Compound  Symmetry  System  Functional  Remark  Result
a-InGaZnO4 cooled at a rate of 270 × 10¹² K/s  -  In atom (neighbours O at 2.08, 2.12, 2.21, 2.24, 2.28 and 2.31 Å; nearest metal In at 3.17 Å; 5.89 Å from the defect) at an O vacancy holding one H (charge 0; as H on metal; the missing O was bonded to 1 In, 1 Ga and 2 Zn; nearest metals Ga at 1.8 Å, Zn at 2.1 Å, In at 2.4 Å, Zn at 2.6 Å and Ga at 2.6 Å)  HSE06 on r2SCAN geometries  not checked against measurements; a learned potential made the glass; this method's Ga and In couplings were 30 to 70% too small in two measured radicals; the isotropic part lacks core polarization; this form is never the stable one in HSE06  isotropic ¹¹⁵In hyperfine coupling 45.4 MHz; principal ¹¹⁵In hyperfine value (smallest in size) 43.7 MHz; principal ¹¹⁵In hyperfine value (middle in size) 44.0 MHz; principal ¹¹⁵In hyperfine value (largest in size) 48.4 MHz
amorphous SiO2 film surface with an areal OH density of 4.1/nm²  -  reaction O-[C4H12NSi]* + HfCp2Me2 → O-Hf(C5H5)2Me* + [C4H12NSi]Me (HfCp2Me2 = bis(cyclopentadienyl)dimethylhafnium) at a full inhibitor layer of bis(dimethylamino)dimethylsilane (bound by SiMe2(NMe2)2 + H* → SiC4H12N* + C2H7N; 2.1 per nm²), 1.45 nm² surface unit cell, gas-phase pressure of 10 Pa  transition-state theory on r2SCAN+rVV10  not checked against measurements; a higher saddle may lie on the way; from a constrained structure, not a true saddle; one patch of a glass that a learned potential made; the slab has a lower form; with estimated vibrations  log10 of the prefactor of the reaction from the adsorbed state in s⁻¹ (250 °C) 11.4; log10 of the rate constant of the reaction from the adsorbed state in s⁻¹ (250 °C) -15.8
Mg and Hf co-doped wurtzite Al0.75Sc0.25N (8.33% and 8.33% of cation sites, respectively)  -  fully relaxed, single Al28Sc12Hf4Mg4N48 SQS  r2SCAN+rVV10  -  effective coordination number of Al 3.9; mean bond length of Al 1.905 Å; effective coordination number of Hf 4.0; mean bond length of Hf 2.040 Å; effective coordination number of Sc 4.0; mean bond length of Sc 2.084 Å
the reaction SiH2I2* → SiHI2* + H* on Si-terminated tetragonal MoSi2(112) precovered with 16.9 Si per nm²  -  1.24 nm² cell  harmonic transition-state theory on RPBE//rev-vdW-DF2  the surface itself rearranges; the layer rearranges into a lower form than its reference; the layer has a lower arrangement that the search missed; counts from the reactant's rearranged layer; a lower path, on which other bonds change too, may exist  log10 of the backward rate constant in s⁻¹ (300 °C, per site at unit coverages) -0.6
a-In–Ga–Zn–O with cation ratio In:Ga:Zn = 1:2:1  -  O atom (bonded to 3 Ga; 3.01 Å from the defect) at interstitial H (charge -1; as H on metal; nearest metals In at 1.8 Å, In at 2.6 Å, In at 3.2 Å, In at 3.4 Å and Ga at 3.4 Å)  r²SCAN  such values missed their lab check; a learned potential made the glass; usually not the lowest form at this charge  quadrupole coupling C_Q of ¹⁷O 6.00 MHz; field-gradient asymmetry η 0.26
Cl(ads) on bare Ru(0001), atomic adsorption  -  0.99/nm² coverage  rev-vdW-DF2  the same calculation in r2SCAN+rVV10 missed its lab check  adsorption energy (negative if bound) -4.03 eV; adsorption energy (against half a free Cl2 molecule) -2.61 eV
SiMe3Cl adsorbed on bare bixbyite In2O3(111)  -  coverage 0.56 per nm², reacted: split into SiC3H9 (on O) and Cl (on In), 1 Si-Cl bond opened  ωB97M-V//r2SCAN+rVV10  not checked against measurements; other products may be lower  reactive adsorption energy from the gas (negative if exothermic) -3.13 eV
gallium monophosphide (GaP)  F-43m  substitutional Si solute on the Ga site at a coherent (111) twin boundary, rotational twin, defect charge q = +1  r2SCAN (VASP)  not checked against measurements; uncertain by about 0.005 eV from the potential step across the fault  segregation energy (on the site nearest the fault plane, negative if bound, from the side of the polar fault on which the guest's energy is lower) 0.014 eV; segregation energy (on the lowest site near the fault, negative if bound, from the side of the polar fault on which the guest's energy is lower) -0.013 eV
a-Si3N4 with 4.3 NH2/nm² and 4.3 NH/nm²  -  reaction N-H* + MoCl5 → N-MoCl4* + HCl at a full inhibitor layer of pivalic acid (bound by tBuCOOH + NH2* → C5H9O2* + NH3; 3.4 per nm²), less one molecule per cell,, 1.16 nm² surface unit cell, gas-phase pressure of 10 Pa  transition-state theory on optB88-vdW//r2SCAN+rVV10  not checked against measurements; from a constrained structure, not a true saddle; its edge-sharing tetrahedra may be unusually reactive; one patch of a glass that a learned potential made; the slab has a lower form; the true top may be higher; with estimated vibrations  log10 of the net rate per site in s⁻¹, ignoring competing reactions (250 °C) 3.5; log10 of the net rate per site in s⁻¹, ignoring competing reactions (400 °C) 3.1; log10 of the net rate per site in s⁻¹, ignoring competing reactions (550 °C) 2.7
amorphous HfO2 on amorphous Al2O3  -  mean line of the regular O atoms inside the amorphous Al2O3 in a stack  PBEsol ΔSCF on HSE06 geometries  one small model of the interface; the band offset between the layers probably has the wrong sign  core-level O 1s binding-energy shift (relative to the mean line inside the amorphous HfO2) 0.76 eV
amorphous-phase Si2N2O  -  reaction Si-O + HBr → Si-Br + H-O of one molecule with one Si-O bond, at one 1.64 Å bond picked as typical, with the attacked Si bonded to 1 O and 3 N, and the leaving O to 2 Si at an angle of 126° to the bond, before the molecule comes  r2SCAN+rVV10  a learned potential made the glass  Bader charge of the attacked Si 3.12 e; Bader charge of the leaving O -1.63 e
interstitial Co in amorphous Si3N4  -  charge state q = 0, lowest-energy site per supercell, averaged over supercells  PBEsol on r2SCAN geometries  not checked against measurements; a learned potential made the glass; the guest binds to a flaw of the glass in some cells; this method may prefer other sites  solution energy (against bulk Co) 1.69 eV; solution energy (against a free Co atom) -4.13 eV